DFT results

Crystal & Symmetry & System & Theory & Work function [eV] \\
\hline
SnCu₂Au & Cmcm, no. 63 & (010) facet, film thickness 9.6 Å & GGA-PBEsol & 4.61 \\